First-principles data

Q: What does harmonic transition-state theory on r2SCAN+rVV10//rev-vdW-DF2 give for CH2NH_ads → CHNH_ads + H_ads on silicon-terminated TaSi2(10-12) (remark: the same calculation in rev-vdW-DF2 missed its lab check on barriers; the surface itself rearranges)?
A: The log10(k_1/s⁻¹), forward step, T = 200 °C is 5.2, the log10(k_1/s⁻¹), forward step, T = 300 °C is 6.5 and the log10(k_1/s⁻¹), forward step, T = 400 °C is 7.5.

Task: estimate the a collision-limit estimate on PBE0-D3(BJ) result for the gas-phase reaction W(CO)5(PMe3) → W(CO)5 + PMe3 (remark: not checked against measurements).
Answer: log₁₀ of the upper-bound high-pressure-limit rate coefficient in s⁻¹ at 200 °C -7.0, log₁₀ of the upper-bound high-pressure-limit rate coefficient in s⁻¹ at 300 °C -2.5 and log₁₀ of the upper-bound high-pressure-limit rate coefficient in s⁻¹ at 400 °C 0.6

Q: What does harmonic transition-state theory on rev-vdW-DF2 give for the dissociation of adsorbed CH3CHCH into adsorbed CH2CHCH and H on the Co/Si-terminated CoSi2(110) surface (remark: this method missed its lab check on barriers)?
A: The log10(k_1/s⁻¹), forward step, T = 200 °C is 4.2, the log10(k_1/s⁻¹), forward step, T = 300 °C is 5.6, the log10(k_1/s⁻¹), forward step, T = 400 °C is 6.6 and the log10 of the reverse reaction rate per site in s⁻¹ at unit coverages and 300 °C is 6.0.

Task: estimate the DFT (PBEsol) result for the band of the bend of SiH bonded to Ge and two Si (2 modes per cell) at the reacting site before the step H* + H* → H2(g) (at the two atoms of one dimer (Si-H and Ge-H)) on otherwise unpassivated Si(001)-2×1 surface (2.4 nm² supercell) (remark: not checked against measurements; rough, from few k-points).
Answer: infrared band strength per cell, summed over the two in-plane axes 980 km/mol